First-principles data

| compound | case | functional | remark | result |
|---|---|---|---|---|
| amorphous SiO2 with 4.1 Si-CH3 per nm² | etch step (*O)3Si(CH3) + HF(g) → (*O)3SiF + CH4(g) (HF replacing CH3), at the Si that starts bonded to O at 1.61, O at 1.64, O at 1.66 and C at 1.84 Å, whose 1.84 Å bond breaks, 1.45 nm² cell | HSE06-D3(BJ)//r2SCAN+rVV10 with a ωB97M-V cluster correction | not checked against measurements; one patch of a glass that a learned potential made; one site of one small amorphous model | reactant adsorption energy (negative if bound) -0.39 eV |
| silicon (111) surface with one Si–H bond per top-layer atom | reaction Si-H* + GaMe3 → Si-GaMe2* + CH4 (ligand exchange on a hydrogen-ended surface), 1.15 nm² cell | HSE06-D3(BJ)//r2SCAN+rVV10 | not checked against measurements | reactant adsorption energy (negative if bound) -0.51 eV; E(separated products) − E(separated reactants) -1.07 eV; ΔE (separated reactants → adsorbed products, before desorption) -1.21 eV; desorption energy E_des of the gaseous product 0.14 eV |